Calculated properties

r2SCAN on HSE06 geometries run on alpha-quartz O2Si, N–N complex (N_{O}–N_{O}), charge -1, spin 1/2, about C1 symmetry, nucleus: O with 2 Si at 1.60 to 1.64 Å, 5.05 Å from the atom with the most spin (remark: HSE06, which gave the structure, may spread the hole too far) finished: ¹⁷O NQCC = -5.07 MHz, site spin magnetisation (Voronoi-cell integration) = 0.007 electrons
r2SCAN on HSE06 geometries run on monoclinic HfO2 (space group P21/c), vacancy of Hf next to a vacancy of O, charge -1, spin 1/2, on the O site with 3 Hf at a mean 2.08 Å, about C1 symmetry, nucleus: O with 2 Hf at 2.12 to 2.19 Å, with the most spin (remark: this charge is never the stable one) finished: ¹⁷O NQCC = -14.3 MHz, site spin magnetisation (Voronoi-cell integration) = 0.834 electrons
r2SCAN on HSE06 geometries run on α-Al2O3 (space group R-3c), N on O's site next to interstitial H, charge -1, spin 1/2, about C1 symmetry, nucleus: O with 4 Al at 1.87 to 1.98 Å and 1 H at 2.04 Å, 2.04 Å from the atom with the most spin, mean of 2 alike (remark: this charge is never the stable one) finished: ¹⁷O NQCC = 2.22 MHz, site spin magnetisation (Voronoi-cell integration) = 0.051 electrons
r2SCAN on HSE06 geometries run on GaInO4Zn (space group #10), Ag at the Ga position (Ag_{Ga}), Ga and Zn ordered in rows, charge -1, spin 1/2, about Cs symmetry, nucleus: O with 1 Ga at 1.90 Å, 2 Zn at 2.02 Å and 1 Ag at 2.15 Å, 2.15 Å from the atom with the most spin (remark: the sign means little, as η is near 1) finished: ¹⁷O NQCC = 1.42 MHz